Computed values

Q: What does HSE06 ΔSCF on r²SCAN+rVV10 geometries give for a C atom (bonded to 2 H and 2 C) of intact adsorbed (3-aminopropyl)triethoxysilane on amorphous SiO2 with 4.1 F per nm² (coverage 0.69 per nm²) (remark: its lab check passed, but had no case like this; one small patch, and a learned potential made the glass; the surface is metastable, as it has a lower form)?
A: The C 1s binding energy (referenced to the vacuum level of the adsorbate-free surface, calibrated to one measured line) is 290.76 eV.